Calculated properties

Compound, Space group, System, Theory, Remark, Result
Co4GaAl3, Pmmm, "neutral Al vacancy (site 1 of 2), 32-atom cell, from the pure elements", SevenNet-l3i5 (machine-learned potential), -, ΔEf 3.30 eV
rhombohedral ScAlInGaO6, "R3, No. 146", -, SevenNet-0 (machine-learned potential), -, isotropic shear modulus μ (Hill approximation) 76.15 GPa; VRH Young's modulus 200.7 GPa; elastic constant C11 310.1 GPa; elastic constant C12 149.6 GPa; elastic constant C13 116.9 GPa; elastic constant C33 275.2 GPa
monoclinic In8Te2Se3S3, "Pm, No. 6", "Zn-on-In substitution (site 3 of 8), substitution level 1/16", r²SCAN+D3(BJ), -, "unit-cell parameter a 6.984 angstrom; unit cell dimension b 4.050 angstrom; unit-cell edge length c 16.79 angstrom; doped-site bond distance d_avg, averaged over the 4 nearest neighbours 2.518 angstrom; relative change in volume per atom -1.931 %"
monoclinic Sn3SiGe4, "Cm, No. 8", "neutral Ge vacancy defect (site 1 of 8), 48 atoms per supercell, pure elements as reference", r²SCAN+SOC, doubtful: it includes the strain energy of another functional's geometry, ΔEf 2.78 eV
trigonal Hf3Sn2S3Se7, "P3m1, No. 156", "Sb-on-S substitution (site 2 of 3), substitution level 1/9", r²SCAN+D3(BJ)-ATM, -, energy of substitution 3.57 eV
tetragonal Ni12AlAs3, "P4/mmm, No. 123", "Co-on-Ni substitution (site 3 of 5), 8.33% Co-doped", DFT-LDA, -, N(E) within ~0.4 eV of EF 0.796 states/eV per atom; total spin moment per cell 0.001 μ_B; largest on-site spin moment 0.000 μ_B
tetragonal MoCr3Rh4, "I4/mmm, No. 139", "(100) surface, 7.5 Å thick film", r²SCAN, not the ground state; doubtful: it includes the strain energy of another functional's geometry, specific surface energy 2.41 J m⁻²
Fe5Al8, I-43m, -, PBEsol+DMFT, -, largest long-lived d-shell local moment in the paramagnetic state 1.308 μ_B; maximum equal-time d-shell moment 2.052 μ_B
tetragonal PtMn, "P4/mmm, No. 123", "W-on-Mn substitution, substitution level 1/16", r²SCAN, not the ground state, N(E) within ~0.4 eV of EF 0.355 states/eV per atom; spin polarization around the Fermi energy -16.60 %; total spin moment per cell 66.35 μ_B; largest on-site spin moment 4.232 μ_B
orthorhombic Cd4Se3Te, "Amm2, No. 38", "neutral Cd vacancy defect (next to 4 Se), 32 atoms per supercell, pure elements as reference", r²SCAN, -, ΔEf 3.64 eV
PdIn, Pm-3m, "Ru substituting for In, 1 in 16", HSEsol, -, N(E) within ~0.4 eV of EF 0.304 states/eV per atom
hexagonal Nb4AlGeC2, "P-6m2, No. 187", "(11-20) surface, 4.7 Å thick film", HSE, doubtful: it includes the strain energy of another functional's geometry, specific surface energy 2.52 J m⁻²